First-principles data

crystal, space group, case, functional, remark, result, lab value
AlSb, -, "(11-20) film, about 11 Å thick, with P for the outermost Sb", DFT-HSE06, -, conduction band minimum below the vacuum level 3.8 eV, -
tetragonal Ca4AsSbO, I4mm, -, DFT-PBEsol, -, incompressibility 54 GPa, -
tetragonal Zn4RbAs3, P4/mmm, "Cs(Rb), 1 out of 4", DFT-r2SCAN, -, "length of lattice vector a 4.158 Å; unit-cell parameter c 10.48 Å; ⟨d_NN⟩ (dopant site, 20-fold coordination) 3.974 Å; volumetric strain based on volume per atom 1.198 %", -
rhombohedral NiCoSi4, R-3m, "(11-20)-oriented surface, 5.6 Å slab", DFT-PBE, -, WF 5.0 eV, -
VMoN2, P63/mmc, "Co substituting for V, 1 in 8", MACE-MPA-0 (machine-learned potential), -, substitution energy E_sub 2.0 eV, -
spinel CdIn2O4, Fd-3m, -, DFT-PBE, -, incompressibility 126 GPa, -
trigonal Zn3S2Se, P3m1, "neutral Zn(i), 36-atom cell, chemical potentials of the pure elements", LAK, doubtful: it includes the strain energy of another functional's geometry, formation enthalpy 4.0 eV, -
rhombohedral ordered In0.6Ga0.2Al0.2As, R3m, "(11-20)-oriented surface, 4.2 Å slab", DFT-PBEsol, -, surface energy γ 0.5 J m⁻², -
YGaAl2N4, C2/m, -, DFT-r2SCAN, -, shortest interatomic distance 1.971 Å, -
monoclinic ordered In0.8Ga0.2As, Cm, -, DFT-PBEsol, -, length of lattice vector a 7.332 Å; b-axis length 4.272 Å; unit-cell parameter c 17.52 Å; density 5.518 g/cc; average nearest-neighbour interatomic distance 2.581 Å; average nearest-neighbor distance around In (CN = 4) 2.624 Å, -
monoclinic Al6Ag, C2/m, "Cu(Ag), 1 out of 4", DFT (LDA), doubtful, N(E) within ~0.4 eV of E_F 0.371 states/eV per atom, -
rhombohedral ordered Ga0.5Al0.5ScO3, R3, -, SevenNet-l3i5 (machine-learned potential), -, Hill-averaged shear modulus G_H 80.05 GPa; VRH Young's modulus 208.6 GPa; elastic modulus C11 325.8 GPa; elastic modulus C12 159.9 GPa; elastic modulus C13 102.1 GPa; elastic modulus C33 242.7 GPa, -
NbS2Cl2, C2/m, "sheet, 2 layers", PBE+D3(BJ), -, theoretical E_g^dir 1.492 eV, -
tetragonal RuLaSi3, I4mm, "(100)-oriented surface, 6.4 Å slab", rev-vdW-DF2, -, N(E) within ~0.2 eV of E_F 0.499 states/eV per atom, -
zincblende zinc selenide, -, "(110)-oriented surface, 6.0 Å slab", HSE06@PBE, -, theoretical E_g^dir 2.921 eV, bulk ZnSe (F-43m): band gap = 2.8 eV (bulk)
α-quartz SiO2, P3221, "(10-10) surface, 7.1 Å film", DFT-PBEsol, doubtful: the cell's symmetry or starting geometry may have kept it from a lower structure, surface energy γ 2.6 J m⁻², "surface energy = 1.03 J/m² (quartz, single crystal, (10-10) face, fracture surface energy)"
AlN, -, "(110) film, about 11 Å thick, with Ga for the outermost Al", DFT-PBEsol, -, VBM depth below vacuum 6.0 eV, -
rhombohedral ordered NaTa0.5Nb0.5O3, R3, "Cd(Na) (site 2 of 2), 1 out of 6", DFT-PBEsol, doubtful, M_tot per cell 0.186 μ_B; largest local magnetic moment (spin contribution) 0.037 μ_B, -
tetragonal Sn2Ag3Ni3, P-4m2, -, SevenNet-l3i5 (machine-learned potential), doubtful: it relaxed to a cell whose proportions differ from the given one's by over 8%, Hill-averaged shear modulus G_H 24.23 GPa; VRH Young's modulus 68.13 GPa; elastic modulus C11 153.7 GPa; elastic modulus C12 103.6 GPa; elastic modulus C13 110.8 GPa; elastic modulus C33 131.5 GPa, -
orthorhombic NiPtSi2, Pmc21, -, DFT-r2SCAN, -, average volume per atom 13 Å3/atom, -
TiZrN2, R-3m, "neutral Ti-on-Zr antisite, 28-atom cell, from the pure elements", DFT-PBE, -, formation enthalpy 0.1 eV, -
trigonal TaSiC2, P3m1, "neutral Si(Ta) (site 3 of 3), 36-atom cell, chemical potentials of the pure elements", MACE-MPA-0 (machine-learned potential), -, formation enthalpy 0.5 eV, -
baddeleyite-type hafnia, -, "Sc(Hf), 1 out of 8", DFT-PBE, -, theoretical max. energy gap near E_F 4.044 eV; theoretical energy gap between occupied and unoccupied states 0.000 eV, "undoped HfO2 (monoclinic, P21/c): band gap = 5.8 eV"
wurtzite zinc sulphide, -, "neutral Li(i), 36-atom supercell", DFT-PBE, -, theoretical max. energy gap near E_F 2.277 eV; theoretical energy gap between occupied and unoccupied states 0.000 eV, "undoped ZnS (2H, P63mc): band gap = 3.91 eV (2 K, gap at Gamma)"